First-principles data

formula  case  functional  remark  lg(k_fwd/s⁻¹) at 200 °C  lg(k_fwd/s⁻¹) at 300 °C  lg(k_fwd/s⁻¹) at 400 °C
elementary step *TiCl4 → *TiCl3 + *Cl on Si-terminated C54-TiSi2(111) in the presence of 8.8 preadsorbed CH3 per nm²  1.36 nm² of surface per periodic cell  harmonic transition-state theory on rev-vdW-DF2  this method missed its lab check on clean surfaces' barriers; the surface itself rearranges; an adsorbed state may be short-lived; may include a further rebuilding of the surface; may be too fast, as any rise to the separated fragments isn't counted  -5.2  -2.2  0.0